DFT results

Calculations on RuCo3Cu2 [Pmmm] with WC yield a DOS near E_F (about ±0.2 eV) of 1.093 states/eV per atom, a spin polarization around the Fermi energy of -44.37 % and a maximum local spin moment of 1.647 Bohr magnetons.